| crystal | symmetry | system | theory | remark | result |
|---|---|---|---|---|---|
| MnFeGa2 (111) | I4/mmm | - | r²SCAN | - | surface energy 1.46 J/m2 |
| Cu2MoBr6 | C2/m | - | r2SCAN+rVV10 | - | volume 24.9 Å³/atom |
| Sb(BF4)F4 | P2_1/c | - | r2SCAN+rVV10 | - | shear modulus 13 GPa; Young's modulus 29 GPa |
| Ti3MoIr2 (10-12) | P-3m1 | - | r²SCAN | - | surface energy 2.78 J/m2 |
| Cd2SnO4 | R-3 | (10-10) surface | r²SCAN | perhaps lowered by a distortion | surface energy 0.77 J/m2 |
| BiScO4 | P2/c | - | HSEsol | - | computed least direct gap 2.92 eV; computed band gap with spin-orbit coupling 2.94 eV; density 7.21 g/cm³; energy above competing phases 32 meV/atom |
| 2H-BaNiO3 | P63/mmc | - | HSE06 | - | computed band gap 3.25 eV |
| Ti4CO (101) | Imma | - | r²SCAN | - | surface energy 2.05 J/m2 |
| LiNi2Cu3 | R-3m | - | r²SCAN | - | density 7.92 g/cm³; energy above competing phases 34 meV/atom; cohesive energy 3.75 eV/atom; states at Fermi level 0.48 per eV per atom |
| Li2CdSnSe4 | Pna21 | (011) surface | r2SCAN+rVV10 | - | surface energy 0.50 J/m2 |
| Ga11RuSe30 | P1 | - | r2SCAN+rVV10 | the magnetic order is undecided | largest atomic moment 0.59 μB; magnetisation 0.01 T; lead of parallel spins over the best other order 0.0 meV per magnetic atom |
| Ag5Al4 | P-1 | - | r²SCAN | - | net moment 0.00 μB/atom |
| KBa2Nb3O9 | P-3m1 | - | r²SCAN | - | volume 13.4 Å³/atom |
| Na2HgO2 | I4/mmm | neutral Vac_O defect, O-rich | r²SCAN | - | defect formation energy 2.38 eV |
| Nd2CoSb4 | P-4m2 | - | r2SCAN+rVV10 | 4f moments left out | largest atomic moment 1.54 μB; magnetisation 0.00 T; size of the spin polarisation at Fermi level 0.00 %; lead of parallel spins over the best other order -30 meV per magnetic atom |
| NdAlGe | I4_1md | - | r²SCAN | - | density 6.07 g/cm³; energy above competing phases -61 meV/atom; states at Fermi level 0.05 per eV per atom |
| SnV4O12 | C2 | - | HSE06 | - | computed band gap 4.24 eV |
| Zr4Os7Ge6 | Im-3m | - | HSE06 | - | computed band gap 0.00 eV |
| BaMg2S3 (001) | Immm | - | r2SCAN+rVV10 | - | surface energy 0.70 J/m2 |
| tephroite (dimanganese silicate) | - | neutral Vac_Mn defect | r2SCAN+U | - | change of the net moment by a vacancy 7 μB |
| Ni7PtSi8 | P-1 | - | revTPSS | - | net moment 0.00 μB/atom |
| TlAg16Ga7Al8S32 | I-4 | - | r2SCANh | - | density 4.40 g/cm³; energy above competing phases 4 meV/atom |
| Ca3MgTe4 | R-3m | - | HSE06 | - | computed band gap 2.38 eV |
| CoMn(PO4)2 | P2_1/m | - | r2SCAN+U | - | energy of formation -2.11 eV/atom |